{"compound": "orthorhombic In2Eu3P4", "space_group": "Pnnm", "method": "r²SCAN0", "spin contribution to the Eu magnetic moment [μ_B]": 6.92}
{"compound": "cubic europium difluoride", "space_group": "Fm-3m", "method": "rVV10", "spin contribution to the Eu magnetic moment [μ_B]": 6.68}